DFT results

LaSb2Se (P4/nmm), (001) surface | r2SCAN+rVV10 | workfunction: 5.4 eV
CsIr2B2 (Fddd), (101) surface | r2SCAN+rVV10 | workfunction: 3.0 eV
Be<sub>5</sub>Sb<sub>2</sub>Te<sub>4</sub> (101) (I4<sub>1</sub>/amd, #141) | r²SCAN | workfunction: 5.0 eV
Nb4PtZn2 (Cmmm), (201) surface | r²SCAN | workfunction: 4.1 eV